Crystal  Symmetry  System  Functional  Remark  Result  experiment
SiGe  Pmma  P substituting for Si, 1 in 16  DFT-PBEsol  -  lattice parameter along the a axis 3.914 Å; lattice parameter b 3.920 Å; length of lattice vector c 5.555 Å; doped-site bond distance d_avg, averaged over the 4 nearest neighbours 2.378 Å; relative change in volume per atom -0.635 %  -
Co3NiSi4  R3  Mn substituting for Ni, 1 in 4  DFT-PBE  -  lattice parameter along the a axis 6.285 Å; length of lattice vector c 7.710 Å; doped-site bond distance d_avg, averaged over the 13 nearest neighbours 2.540 Å; relative change in volume per atom 0.011 %  -
La-Au compound LaAu3  -  (0001) surface slab, ~7 Å thick  DFT-PBEsol  -  lattice parameter along the a axis 6.504 Å; mean nearest-neighbour (NN) spacing 2.947 Å; thickness between the outermost atoms 4.649 Å  -
CuPt-ordered InGaSb2  R3m, #160  zinc atom occupying a gallium lattice site (ZnGa), -1.5% equibiaxial strain in (0001) ∥ cubic {111}, replacing 1 in every 7  DFT-PBEsol  -  lattice parameter along the a axis 4.400 Å; length of lattice vector c 22.15 Å; doped-site bond distance d_avg, averaged over the 4 nearest neighbours 2.627 Å; relative change in volume per atom 0.026 %  -
Ga2AlP2As  I-4m2, #119  -  DFT-PBEsol  -  lattice parameter along the a axis 3.906 Å; length of lattice vector c 16.55 Å  -
Cd3MnTe4  Pmm2  Bi substituting for Te (next to 3 Cd and 1 Mn), 1 in 16  DFT-r2SCAN  -  lattice parameter along the a axis 4.587 Å; lattice parameter b 9.170 Å; length of lattice vector c 6.534 Å; doped-site bond distance d_avg, averaged over the 4 nearest neighbours 2.843 Å; relative change in volume per atom 0.261 %  -
TiTaSi2  P-6m2  -  DFT-r2SCAN  -  lattice parameter along the a axis 2.925 Å; length of lattice vector c 8.277 Å  -
HfZrN2 (hafnium zirconium nitride)  P4/mmm, #123  lead atom occupying a zirconium lattice site (PbZr), 25% Pb doping, +1% biaxial strain in the (001) plane  DFT-PBEsol  -  lattice parameter along the a axis 3.232 Å; length of lattice vector c 4.628 Å; doped-site bond distance d_avg, averaged over the 6 nearest neighbours 2.417 Å; relative change in volume per atom 2.492 %  -
ScBSe3  I-4m2, #119  germanium atom occupying a boron lattice site (GeB), ε_biaxial = -1.5%, strain plane (001) in the ordered-cell basis, doping level 1/5  DFT-PBE  -  lattice parameter along the a axis 3.570 Å; length of lattice vector c 16.26 Å; doped-site bond distance d_avg, averaged over the 4 nearest neighbours 2.485 Å; relative change in volume per atom 2.402 %  -
Heusler ScCu2In  Fm-3m, #225  aluminum atom occupying an indium lattice site (AlIn), substituted fraction x = 1/8  DFT-r2SCAN  -  lattice parameter along the a axis 6.343 Å; doped-site bond distance d_avg, averaged over the 8 nearest neighbours 2.623 Å; relative change in volume per atom -1.207 %  -
enargite Cu3AsS4  -  silicon atom occupying an arsenic lattice site (SiAs), substituted fraction x = 1/4  DFT-PBE  -  lattice parameter along the a axis 7.432 Å; lattice parameter b 6.470 Å; length of lattice vector c 6.192 Å; doped-site bond distance d_avg, averaged over the 4 nearest neighbours 2.174 Å; relative change in volume per atom -1.265 %  -
TiO2 (titanium oxide)  Pnma, #62  erbium atom occupying a titanium lattice site (ErTi), substituted fraction x = 1/8  DFT-PBEsol  -  lattice parameter along the a axis 6.036 Å; lattice parameter b 3.781 Å; length of lattice vector c 9.090 Å; doped-site bond distance d_avg, averaged over the 5 nearest neighbours 2.089 Å; relative change in volume per atom 4.818 %  -
rutile GeO2  P42/mnm  under -2% of biaxial strain in the (001) plane  DFT-PBE  -  lattice parameter along the a axis 4.396 Å; length of lattice vector c 2.950 Å  unstrained GeO2 (tetragonal, P42/mnm): a = 4.4, c = 2.9 Å
WSiC2  P63mc, #186  -  DFT-PBE  -  lattice parameter along the a axis 3.106 Å; length of lattice vector c 11.29 Å; density 8.310 g/cm3; mean nearest-neighbour (NN) spacing 1.943 Å; minimum distance between any two atoms 1.881 Å  -
A15 Mo3Ir  -  -  DFT-PBEsol  -  lattice parameter along the a axis 4.942 Å  a = 4.959 Å (A15)
Mo2SSe2Te  P-3m1, #164  chlorine atom occupying a selenium lattice site (ClSe) (site 1 of 2), substituted fraction x = 1/12  PBE+D3(BJ)  -  lattice parameter along the a axis 3.286 Å; length of lattice vector c 25.68 Å; doped-site bond distance d_avg, averaged over the 3 nearest neighbours 2.482 Å; relative change in volume per atom -0.498 %  -
TaWN2 (tantalum tungsten nitride)  P-6m2, #187  -  DFT-PBE  -  lattice parameter along the a axis 2.910 Å; length of lattice vector c 5.792 Å; density 15.35 g/cm3; mean nearest-neighbour (NN) spacing 2.212 Å; minimum distance between any two atoms 2.206 Å  -
MoSe2 (molybdenum selenide)  -  2D sheet  DFT (LDA)  -  lattice parameter along the a axis 3.241 Å; mean nearest-neighbour (NN) spacing 2.498 Å; thickness between the outermost atoms 3.310 Å; mean bond length at the Se site for 3-fold coordination 2.498 Å  -
Al5GaP2As3Sb  Cm, #8  -  DFT-r2SCAN  -  lattice parameter along the a axis 14.92 Å; lattice parameter b 4.011 Å; length of lattice vector c 9.601 Å; ∠(a, c) of the conventional cell 105.9 deg  -
W2S3Se  Cm, #8  -  rev-vdW-DF2  -  lattice parameter along the a axis 12.70 Å; lattice parameter b 3.206 Å; length of lattice vector c 5.547 Å; density 8.064 g/cm3; mean nearest-neighbour (NN) spacing 2.436 Å; ∠(a, c) of the conventional cell 98.22 deg  -
alpha-GeTe  -  antimony atom occupying a tellurium lattice site (SbTe), substituted fraction x = 1/16  DFT-r2SCAN  -  lattice parameter along the a axis 4.149 Å; doped-site bond distance d_avg, averaged over the 6 nearest neighbours 2.963 Å; relative change in volume per atom -0.737 %  -
InAlO3 (indium aluminum oxide)  R3c, #161  germanium atom occupying an aluminum lattice site (GeAl), substituted fraction x = 1/8  DFT-PBEsol  -  lattice parameter along the a axis 5.181 Å; length of lattice vector c 13.34 Å; doped-site bond distance d_avg, averaged over the 6 nearest neighbours 1.931 Å; relative change in volume per atom 1.177 %  -
TiTaC2 (titanium tantalum carbide)  Pmm2, #25  -  DFT-PBE  -  lattice parameter along the a axis 2.813 Å; lattice parameter b 3.045 Å; length of lattice vector c 5.278 Å  -
Li2Se (lithium selenide)  Immm, #71  zinc atom occupying a lithium lattice site (ZnLi), 12.5% Zn doping, +0.5% biaxial strain in the (110) plane  DFT-PBE  -  lattice parameter along the a axis 4.388 Å; lattice parameter b 4.267 Å; length of lattice vector c 6.035 Å; doped-site bond distance d_avg, averaged over the 4 nearest neighbours 2.744 Å; relative change in volume per atom 3.086 %  -
SnSi3O8  Cmmm, #65  silver atom occupying a silicon lattice site (AgSi) (site 2 of 2), substituted fraction x = 1/6  DFT-r2SCAN  -  lattice parameter along the a axis 6.187 Å; lattice parameter b 6.462 Å; length of lattice vector c 5.696 Å; doped-site bond distance d_avg, averaged over the 6 nearest neighbours 2.032 Å; relative change in volume per atom 7.628 %  -
BiSb3Te6  Cm, #8  -  r2SCAN+D3(BJ)  -  lattice parameter along the a axis 15.59 Å; lattice parameter b 4.268 Å; length of lattice vector c 10.14 Å  -
Ti-Co-Al compound Ti4CoAl7  Pmmm, #47  -  DFT-PBE  not the ground state  lattice parameter along the a axis 3.893 Å; lattice parameter b 3.981 Å; length of lattice vector c 11.94 Å  -
MnFePtNi  P4mm  -  DFT-PBEsol  -  lattice parameter along the a axis 2.684 Å; length of lattice vector c 6.988 Å; density 12.02 g/cm3; mean nearest-neighbour (NN) spacing 2.527 Å; minimum distance between any two atoms 2.476 Å  -
alpha-Si3N4  -  boron atom occupying a silicon lattice site (BSi) (site 2 of 2), substituted fraction x = 1/12  DFT (LDA)  -  lattice parameter along the a axis 7.676 Å; length of lattice vector c 5.528 Å; doped-site bond distance d_avg, averaged over the 4 nearest neighbours 1.590 Å; relative change in volume per atom -2.780 %  -
Ti2CN  Pmmn, #59  -  DFT-PBEsol  -  lattice parameter along the a axis 3.004 Å; lattice parameter b 4.245 Å; length of lattice vector c 6.022 Å; density 5.266 g/cm3; mean nearest-neighbour (NN) spacing 2.113 Å; minimum distance between any two atoms 2.104 Å  -
La4HfZr3O14 (lanthanum hafnium zirconium oxide)  R-3m, #166  hydrogen atom occupying an oxygen lattice site (HO) (next to 2 Zr), substituted fraction x = 1/28  DFT-r2SCAN  -  lattice parameter along the a axis 7.634 Å; length of lattice vector c 18.76 Å; doped-site bond distance d_avg, averaged over the 2 nearest neighbours 2.165 Å; relative change in volume per atom -0.333 %  -
SrCa2Cu3O6  P2/m  N substituting for O (site 1 of 2), 1 in 12  DFT-PBE  -  lattice parameter along the a axis 5.507 Å; lattice parameter b 3.322 Å; length of lattice vector c 8.677 Å; doped-site bond distance d_avg, averaged over the 2 nearest neighbours 1.873 Å; relative change in volume per atom 0.591 %  -